Computed values

Compound & System & Method & Remark & Cu 2p3/2 BE shift from the substrate signal [eV] \\
\hline
bare Cu$_2$O (111) substrate & surface Cu atom (bonded to O, and to O of the adsorbate; 0.6 Å below the adsorbate-free surface's top heavy atom) beside intact adsorbed MeOH, adsorbed at an areal density of 0.81/nm² & PBEsol ΔSCF on r2SCAN+rVV10 geometries & its lab check passed, but had no case like this; another termination may be more stable; the surface is metastable, as it has a lower form; includes a rearrangement of the slab; less sure for a transition metal in a compound & 0.28 \\